Computed values

At the transition-state theory on r2SCAN+rVV10 level, the reaction Ru(EtCp)2 → C14H17Ru* + H* (by C-H scission; Ru(EtCp)2 = bis(ethylcyclopentadienyl)ruthenium) at a full inhibitor layer of acetic acid (bound by AcOH → C2H3O2* + ½ H2; 7.6 per nm²) on clean (0001) surface of ruthenium (supercell area 1.57 nm², p_gas = 10 Pa) (remark: not checked against measurements; from a constrained structure, not a true saddle; the final products' energy is unknown; the inhibitors move aside, over an unknown barrier; with estimated vibrations) shows a base-10 logarithm of the per-site net rate in s⁻¹ at 150 °C, assuming no competing reactions of -35.0, a base-10 logarithm of the per-site net rate in s⁻¹ at 250 °C, assuming no competing reactions of -28.6 and a base-10 logarithm of the per-site net rate in s⁻¹ at 350 °C, assuming no competing reactions of -24.3.

According to transition-state theory on rev-vdW-DF2//r2SCAN+rVV10, the reaction O-H* + ZnEt2 → O-ZnEt* + C2H6 (ZnEt2 = diethylzinc) on non-crystalline Al₂O₃ with 7.2 surface OH groups per square nanometer (supercell area 1.11 nm², p_gas = 10 Pa) (remark: this method missed its lab check on sticking probabilities; one patch of a glass that a learned potential made; the slab has a lower form) has a base-10 logarithm of the per-site net rate in s⁻¹ at 150 °C, assuming no competing reactions of 3.9, a base-10 logarithm of the per-site net rate in s⁻¹ at 250 °C, assuming no competing reactions of 3.0, a base-10 logarithm of the per-site net rate in s⁻¹ at 350 °C, assuming no competing reactions of 2.4 and a base-10 logarithm of the per-site net rate in s⁻¹ at 450 °C, assuming no competing reactions of 1.9.